First-principles data

Q: What does DFT (LDA) give for a nanosheet of ZnPbSeTe (2L, θ = 180°, Se atop Zn)?
A: The computed bandgap energy is 0.84 eV.

Q: What does DFT-r2SCAN give for AuPtAg4 (No. 164) (1/1 superlattice)?
A: The density is 13.53 g/cm³, the average nearest-neighbor distance is 2.862 Å, the lattice constant a is 2.866 Å, the lattice constant c is 14.20 Å, the mean separation ⟨d⟩ between gold and its 12 closest neighbors is 2.895 Å and the mean separation ⟨d⟩ between platinum and its 12 closest neighbors is 2.862 Å.

Task: estimate the DFT-r2SCAN result for RuFe2Cr (No. 119) (remark: doubtful).
Answer: net spin moment 0.87 μB per atom

Q: What does DFT-r2SCAN give for VTiB2 (No. 26) (1/1 superlattice)?
A: The computed bandgap energy is 0.00 eV.